Calculations on Pb2MnWO6 (space group P21/c) with CHGNet 0.3.0 (machine-learned potential) (remark: not the ground state) yield a ΘD (elastic) of 252.6 K.